Calculated properties

According to r²SCAN, hexagonal Zn2Al (P6_3/mmc) has a heat of formation of 0.05 eV per atom.